[DFT (r2SCAN)] InGaZnO4 (amorphous, quench rate = 3 K/ps), O atom (bonded to 1 In, 1 Ga and 1 Zn; to 2 In, 1 Ga and 1 Zn without the defect; 3.13 Å from the defect) at an O vacancy (charge +2; the missing O was bonded to 1 Ga and 2 Zn; nearest metals Ga at 2.0 Å, Zn at 2.1 Å, Zn at 2.7 Å, Ga at 3.1 Å and Ga at 3.1 Å) (remark: not checked against measurements; a learned potential made the glass; the structure isn't a minimum in HSE06; includes a lasting rearrangement of the glass; without the cell's charged background, about 0.2 eV higher per unit of positive charge; with the core hole its sign may differ): initial-state O 1s core-level binding energy shift relative to the O average in the defect-free film = -0.47 eV, initial-state O 1s core-level binding energy shift relative to the same atom in the defect-free structure = -0.45 eV